When CH$_3$CH$_2$OH* dissociation to CH$_3$CH$_2$O* and H* on the Ru(0001) surface with 1.9 preadsorbed EtCp ligands per nm² (supercell area of 1.59 nm²) is calculated with optB88-vdW//rev-vdW-DF2 (remark: the same calculation in rev-vdW-DF2 missed its lab check on clean surfaces' barriers), the activation energy from the adsorbed reactant is 0.62 eV and the transition-state energy relative to the separately adsorbed products is 1.36 eV. We ran optB88-vdW//rev-vdW-DF2 on the RhCl(PF$_3$)* fragmentation step giving RhCl* + PF$_3$* on an Rh(111) slab (remark: the same calculation in rev-vdW-DF2 missed its lab check) and found that its activation energy from the adsorbed reactant is 0.46 eV. We ran optB88-vdW//rev-vdW-DF2 on the reaction cyclo[C(CH2CH3)CH2CHCHCHCH]* → PhEt* + H* on Mo(111) (PhEt: ethylbenzene) (remark: the same calculation in rev-vdW-DF2 missed its lab check) and found that its activation energy from the adsorbed reactant is 0.39 eV. When the reaction (Cp)* → CHCHCHCHCH* on Ir(111) is calculated with RPBE//rev-vdW-DF2, the activation energy from the adsorbed reactant is 1.21 eV.